crystal, symmetry, theory, result
AlSe (aluminum monoselenide), #194, r²SCAN+rVV10, band gap pressure coefficient -176 meV/GPa; calculated V(dE_g/dV) 4.63 eV; hydrostatic bulk modulus 26.2 GPa
Au₂BaGeSeS₃, #1, r²SCAN+rVV10, band gap pressure coefficient -133 meV/GPa; calculated V(dE_g/dV) 4.58 eV; calculated volume deformation potential of the minimum direct band gap 5.08 eV; hydrostatic bulk modulus 34.4 GPa